Calculated properties

Within ωB97M-V/SMD//B3LYP-D4, the aqueous oxidation of the Ge-Ge bond of GeH2(GeH3)-GeH3 (a cluster model of germanium) by HO2⁻ (6 further explicit waters, etchant at 1 mol/L, one-step oxidation) (remark: this method missed its lab check; probably too high, as this functional overestimates saddles with a long O-O bond) is found to have a ΔGTS relative to separated reactants, 2 Ge-O bond formations, Ge-Ge scission and O-O scission, 25 °C of 123.7 kJ mol⁻¹.
the aqueous cleavage of the Ga-O bond of Ga(OH)2(H2O)-OZn(OH)(H2O)2 (a cluster model of an oxide of In, Ga, Zn or Sn, such as IGZO or ITO) by OH⁻ (3 more waters included explicitly, 1 mol dm⁻³ etchant, proceeds by hydrolysis) was studied in ωB97M-V/SMD//B3LYP-D4 (remark: this method missed its lab check; includes the metal's uptake of water; the metal may hold too few waters; forms with a further bridge, which can be much lower, were left out), where its free energy change from the separate reactants to the Ga-O bond-breaking transition state at 25 °C equals -3.4 kJ mol⁻¹.
the Si–H bond of the SiGe model cluster Si(GeH3)3–H oxidized by aqueous H2O2 in the presence of HCl (3 additional explicit water molecules, 1 M preassociated etchant, single-step oxidation) was studied in ωB97M-V/C-PCM//B3LYP-D4 (remark: this method missed its lab check; probably too high, as this functional overestimates saddles with a long O-O bond), where its free-energy barrier relative to infinitely separated reactants, Si-O forms, H-O forms, Si-H breaks, O-O breaks, H transfer, 25 °C equals 140.1 kJ mol⁻¹.
Within LC-ωPBE-D3(BJ)/SMD//B3LYP-D4, the aqueous-phase reaction in which peroxyacetic acid oxidizes the Ge-Ge bond of the germanium model cluster Ge(GeH3)2(OH)-GeH3 (oxidation by a one-step mechanism, 1 mol dm⁻³ etchant, 3 explicit water molecules added) (remark: this method missed its lab check) is found to have a Gibbs free energy of activation from the separated reactants, 2 × Ge–O formed, Ge–Ge and O–O broken, H transferred, T = 25 °C of 140.2 kJ mol⁻¹.